MS2 run on Al4CO4 [Cmc21], Nb_Al (site 3 of 3), dopant: Nb, 12.5% finished: net μ_spin per cell = 2 μB
optB88-vdW run on MnRuScSi2 [I-4m2] finished: density of states within about 0.4 eV of the Fermi energy = 0.548 states/eV per atom, electron spin polarization in an energy window around EF = -5.82 %, largest atomic spin magnetic moment = 2.522 μB